Computed values

formula, space group, system, functional, remark, "equilibrium activation energy of diffusion by Ti vacancies, from its most stable site (Ti-rich) [eV]", "equilibrium activation energy of diffusion by Si vacancies, from its most stable site (Ti-rich) [eV]", "equilibrium activation energy of diffusion by Ti vacancies, from its most stable site (Si-rich) [eV]", "equilibrium activation energy of diffusion by Si vacancies, from its most stable site (Si-rich) [eV]"
titanium monosilicide, Pnma, "dissolved Co, chemical potentials bounded by the elemental phases or spontaneous vacancy formation, competing compounds not considered", RPBE on r2SCAN geometries, the same calculation in r2SCAN missed its lab check, 8.40, 3.45, 4.24, 5.21